Formula  Space group  System  Functional  Result
NbIr4  I4/m  -  LDA (VWN)  mean density of states in a window of roughly ±0.2 eV centred on E_F 0.827 states/eV per atom
NiAlCu2  I-4m2  -  vdW-DF  mean density of states in a window of roughly ±0.2 eV centred on E_F 0.466 states/eV per atom; average electron speed at the Fermi level 6.660 10⁵ m/s
TiCoAgCu  P4mm  at 2 GPa  OFR2  mean density of states in a window of roughly ±0.2 eV centred on E_F 0.893 states/eV per atom; average electron speed at the Fermi level 2.260 10⁵ m/s
Hf2Ti2CN3  P4mm  -  revTPSS  mean density of states in a window of roughly ±0.2 eV centred on E_F 0.325 states/eV per atom